{"compound": "orthorhombic Cd3MgS2Se2", "space_group": "Fmm2, #42", "method": "PBEsol", "average electron effective mass [m_0]": 0.13}
{"compound": "hexagonal LuNaTe2", "space_group": "P63/mmc, #194", "method": "BEEF-vdW", "average electron effective mass [m_0]": 0.50}